| compound | symmetry | functional | result |
|---|---|---|---|
| monoclinic Si2Ge3C3 | Cm | r²SCAN | incompressibility 152 GPa |
| orthorhombic Tl2LiAgBr2Cl2 | Pmm2 | GGA-PBEsol | formation energy per atom -0.98 eV per atom |